Simulation summary

* Cu atom occupying an Zr site in amorphous ZrB2, averaged over the different sites: PBEsol on r2SCAN geometries (remark: not checked against measurements; a learned potential made the glass; some hops differ from the host atom's; some hops end in hardly any well; sites were chosen for an easy hop of the host's atom) activation energy of the vacancy hop relative to Zr's own (barrier difference less binding) -0.88 eV
* Au on Zr's site in amorphous Ni50Zr50, mean over sites: PBEsol on r2SCAN geometries (remark: the same calculation in r2SCAN missed its lab check; a learned potential made the glass; only 1 site gave a value; sites were chosen for an easy hop of the host's atom) activation energy of the vacancy hop relative to Zr's own (barrier difference less binding) 0.50 eV
* Mo on Zr's site in amorphous Ru50Zr50, mean over sites: RPBE on r2SCAN geometries (remark: the same calculation in r2SCAN missed its lab check; a learned potential made the glass; only 1 site gave a value; sites were chosen for an easy hop of the host's atom) activation energy of the vacancy hop relative to Zr's own (barrier difference less binding) 0.43 eV
* Rh on Zr's site in amorphous Ni50Zr50, mean over sites: DFT (r2SCAN) (remark: this method missed its lab check; a learned potential made the glass; only 1 site gave a value; sites were chosen for an easy hop of the host's atom) activation energy of the vacancy hop relative to Zr's own (barrier difference less binding) 0.78 eV
* Al atom occupying an Zr site in amorphous Ru50Zr50, averaged over the different sites: RPBE on r2SCAN geometries (remark: the same calculation in r2SCAN missed its lab check; a learned potential made the glass; only 1 site gave a value; sites were chosen for an easy hop of the host's atom) activation energy of the vacancy hop relative to Zr's own (barrier difference less binding) -0.06 eV
* Ag atom occupying an Zr site in amorphous Cu50Zr50, averaged over the different sites: RPBE on r2SCAN geometries (remark: the same calculation in r2SCAN missed its lab check; a learned potential made the glass; only 1 site gave a value; sites were chosen for an easy hop of the host's atom) activation energy of the vacancy hop relative to Zr's own (barrier difference less binding) 0.30 eV
* Al atom occupying an Zr site in amorphous Ni50Zr50, averaged over the different sites: PBEsol on r2SCAN geometries (remark: the same calculation in r2SCAN missed its lab check; a learned potential made the glass; some hops differ from the host atom's; only 2 sites gave a value; sites were chosen for an easy hop of the host's atom) activation energy of the vacancy hop relative to Zr's own (barrier difference less binding) 0.22 eV